1. HfTa2N4 (space group C2/m): r2SCAN energy of formation -1.4 eV/atom
2. Na2Ni3O5 (space group C2/m): r2SCAN+U+rVV10 energy of formation -1.3 eV/atom
3. ZrNbN$_2$ (space group No. 194): r2SCAN energy of formation -1.5 eV/atom
4. SmScO$_3$ (space group No. 73): r2SCAN energy of formation -3.7 eV/atom
5. Y$_2$GaS (space group No. 141): r2SCAN+rVV10 energy of formation -1.4 eV/atom
6. BaGe$_4$O$_9$ (space group No. 5): r2SCAN energy of formation -2.1 eV/atom
7. TlEr$_3$Te$_2$ (space group No. 71): r2SCAN+rVV10 energy of formation -1.2 eV/atom
8. SrCu$_4$P$_3$ (space group No. 123): r2SCAN+rVV10 energy of formation -0.5 eV/atom
9. Co$_8$(BO$_4$)(PO$_4$)$_3$F$_4$ (space group No. 1): r2SCAN+U energy of formation -2.0 eV/atom
10. CdAl2O4 (space group R3m): r2SCAN energy of formation -2.7 eV/atom; vs observed: CdAl2O4 (cubic): formation enthalpy = -1916.9 kJ/mol, or -2.8382 eV/atom (298 K)
11. CaZn7Ni8O16 (space group R-3m): r2SCAN+U energy of formation -1.5 eV/atom
12. YNiGa (space group No. 62): r2SCAN+rVV10 energy of formation -0.7 eV/atom
13. Bi$_2$MoO$_6$ (space group No. 12): r2SCAN+rVV10 energy of formation -1.8 eV/atom
14. Nd4Cu2O7 (space group C2/m): r2SCAN energy of formation -2.9 eV/atom
15. Ba$_8$Sr$_2$Au$_3$WO$_{16}$ (space group No. 115): r2SCAN energy of formation -2.2 eV/atom
16. Si$_2$Se (space group No. 13): r2SCAN+rVV10 energy of formation -0.1 eV/atom
17. SrFe$_2$(PO$_4$)$_2$ (space group No. 14): r2SCAN+U energy of formation -2.5 eV/atom
18. Ti3P-type Ta$_3$Ge: LDA energy of formation -0.3 eV/atom
19. Lu$_2$Ni$_4$SiP$_3$ (space group No. 99): r2SCAN energy of formation -1.0 eV/atom
20. Pt$_8$Ga$_7$Sn$_8$Te (space group No. 216): r2SCAN energy of formation -0.5 eV/atom
21. Sn$_2$Te$_3$ (space group No. 166): r2SCAN+rVV10 energy of formation -0.2 eV/atom
22. Pt(CH$_5$N)$_2$(C$_5$H$_6$ON$_3$)$_2$·4H$_2$O (space group No. 2): r2SCAN+rVV10 energy of formation -0.4 eV/atom
23. AgAlSi$_3$O$_8$ (space group No. 2): r2SCAN energy of formation -2.7 eV/atom
24. SrCaSi (space group No. 62): r2SCAN energy of formation -0.5 eV/atom
25. ScZn$_2$Ge$_2$ (space group No. 63): r2SCAN energy of formation -0.4 eV/atom
26. Nb$_3$Mo$_2$O$_{12}$ (space group No. 60): r2SCAN energy of formation -2.4 eV/atom
27. Cu$_6$AlGe (space group No. 25): r2SCAN energy of formation -0.1 eV/atom
28. KGeP (space group No. 186): r2SCAN+rVV10 energy of formation -0.4 eV/atom
29. Li$_2$Pb$_2$S$_3$ (space group No. 166): r2SCAN+rVV10 energy of formation -1.0 eV/atom
30. Zn$_2$MnTa$_2$O$_8$ (space group No. 15): r2SCAN energy of formation -2.5 eV/atom
31. Ba2Ir3O9 (space group I23): r2SCAN energy of formation -1.6 eV/atom
32. Cu2MgSiSe4 (space group Pmn21): r2SCAN+rVV10 energy of formation -0.6 eV/atom